First-principles data

| crystal | system | functional | remark | mole fraction at the temperature giving a vapor pressure of 1 Torr |
|---|---|---|---|---|
| gaseous HgI2 in the saturated vapor over solid HgI2 | layered I41/amd structure, 8 f.u. per primitive cell | PBE0-D4//rev-vdW-DF2 | the same calculation in rev-vdW-DF2 missed its lab check on differences between like compounds; melting and decomposition are ignored | 1 |
| gaseous Cu4(C3H9O3P)4(O2CCF3)4 in the saturated vapor over solid Cu4(C3H9O3P)4(O2CCF3)4 (C3H9O3P has SMILES COP(OC)OC) | molecular crystal, space group P-1, 2 formula units per primitive cell, an ordered model of a disordered crystal | r2SCAN-D4//rev-vdW-DF2 | the same calculation in rev-vdW-DF2 missed its lab check on differences between like compounds; melting and decomposition are ignored; this method overstates metal-organics' vapor pressures, on average over tenfold | 0.12 |
| gaseous Ti2(iPr-amd)2Cl6 in the saturated vapor over solid Ti2(iPr-amd)2Cl6 | molecular crystal, space group P21/c, Z = 2 in the primitive cell | PBE0-D4//rev-vdW-DF2 | the same calculation in rev-vdW-DF2 missed its lab check on differences between like compounds; melting and decomposition are ignored; this method overstates metal-organics' vapor pressures, on average over tenfold | 2.5e-09 |
| gaseous Pb2(hmds)2(OiPr)2 in the saturated vapor over solid Pb2(hmds)2(OiPr)2 | molecular crystal, SG P-1, 1 f.u./primitive cell | r2SCAN+rVV10//rev-vdW-DF2 | the same calculation in rev-vdW-DF2 missed its lab check on differences between like compounds; melting and decomposition are ignored | 0.99 |